DFT-LDA gives polar Pca2₁ HfO₂ with cation-site Ta and anion-site N fractions of 3.12% and 1.56% respectively (stress-free cell, one SQS of composition Hf₃₁TaO₆₃N, uniform +P to -P reversal, polar ↔ spacer layers) (remark: not checked against measurements; another path to the same state is lower) an activation barrier for ferroelectric switching of 131.5 meV per formula unit.
DFT (PBEsol) gives Sc-substituted wurtzite AlN (16.7% cation-site substitution) ((0001) film under -2% biaxial strain, one quasirandom Al₄₀Sc₈N₄₈ supercell, lowest of the unconstrained polarization-reversal paths found, 48 f.u. reversed) (remark: not checked against measurements) an activation barrier for ferroelectric switching of 85.4 meV per formula unit.
DFT (r2SCAN) predicts that wurtzite AlN with Lu on 33.3% of the cation sites ((0001) film at -2% biaxial strain, one quasi-random Al32Lu16N48 cell, lowest unconstrained path found for polarization reversal in 48 formula units) (remark: not checked against measurements) has an activation barrier for ferroelectric switching of 45.7 meV per formula unit.
DFT (r2SCAN) predicts that Hf₀.₅Zr₀.₅O₂:Ni (Pca2₁, 9.38% cation-site substitution, 4.69% of O sites vacant for charge balance) (cell relaxed to zero stress, single Zr₁₅Hf₁₄Ni₃O₆₁ SQS, lowest-energy polarization inversion path found with no imposed uniformity, 32 f.u.) (remark: not checked against measurements) has an activation barrier for ferroelectric switching of 49.0 meV per formula unit.
DFT (PBEsol) gives polar orthorhombic (Pca21) HfO2 ((111) film at 0% biaxial strain, lowest unconstrained path found for polarization reversal in 32 formula units) (remark: not checked against measurements) an activation barrier for ferroelectric switching of 61.2 meV per formula unit.
r2SCAN+rVV10 gives polar Pca2₁ ZrO₂ with anion-site N at 3.12% and charge-compensating O vacancies at 1.56% of the O sites (stress-free Zr₃₂O₆₁N₂ supercell, uniform ferroelectric switching through the tetragonal phase) (remark: not checked against measurements) an activation barrier for ferroelectric switching of 32.2 meV per formula unit, an energy difference between the reversed and initial states at fixed dopant positions of 12.2 meV per formula unit and a c-axis spontaneous polarization, half the polarization change on switching of 49.0 μC/cm².
HSE06 on r2SCAN+rVV10 geometries gives ferroelectric orthorhombic (Pca2_1) HfO₂ with 3.12% uncompensated oxygen vacancies (per O site) ((111) film at -2% biaxial strain, Hf32O62 cell, uniform polarization reversal through the tetragonal structure) (remark: not checked against measurements) an activation barrier for ferroelectric switching of 54.6 meV per formula unit.
r2SCAN+rVV10 predicts that polar Pca2₁ ZrO₂ with cation-site Ga and anion-site F fractions of 6.25% and 3.12% respectively (cell relaxed to zero stress, single Zr₃₀Ga₂O₆₂F₂ SQS, lowest-energy polarization inversion path found with no imposed uniformity, 32 f.u.) (remark: not checked against measurements; its saddle is one of uniform reversal) has an activation barrier for ferroelectric switching of 33.8 meV per formula unit.
DFT (PBEsol) predicts that Gd-substituted wurtzite AlN (16.7% cation-site substitution) ((0001) film under 0% biaxial strain, one quasirandom Al₄₀Gd₈N₄₈ supercell, lowest of the unconstrained polarization-reversal paths found, 48 f.u. reversed) (remark: not checked against measurements) has an activation barrier for ferroelectric switching of 63.1 meV per formula unit.
HSE06 on r2SCAN+rVV10 geometries predicts that Hf₀.₅Zr₀.₅O₂:B (Pca2₁, 12.5% cation-site substitution, 3.12% of O sites vacant for charge balance) (fully relaxed, one Hf₁₄Zr₁₄B₄O₆₂ SQS, uniform switching through the tetragonal P4_2/nmc structure) (remark: not checked against measurements; the tetragonal structure is no minimum here, so the path may pass by others) has an activation barrier for ferroelectric switching of 102.6 meV per formula unit.
DFT (PBEsol) predicts that polar orthorhombic (Pca21) HfO2 with Al on 12.5% of the cation sites and compensating vacancies on 3.12% of the O sites, with the dopants filling adjacent cation planes in turn, normal to the polar phase's a axis (stress-free, Hf28Al4O62 cell, uniform polarization reversal with oxygen crossing the cation planes, through Pbcm) (remark: not checked against measurements) has an activation barrier for ferroelectric switching of 183.5 meV per formula unit, an energy difference between the reversed and initial states at fixed dopant positions of 43.2 meV per formula unit and a c-axis spontaneous polarization, half the polarization change on switching of 82.1 μC/cm².
HSE06 on r2SCAN+rVV10 geometries predicts that polar orthorhombic (Pca21) HfO₂ with La on 6.25% of the cation sites and Ta on 6.25% of the cation sites (stress-free cell, one SQS of composition Hf₂₈La₂Ta₂O₆₄, uniform +P to -P reversal, polar ↔ spacer layers) (remark: not checked against measurements; may be too low, as this method's own top may lie elsewhere; another path to the same state is lower) has an activation barrier for ferroelectric switching of 25.8 meV per formula unit.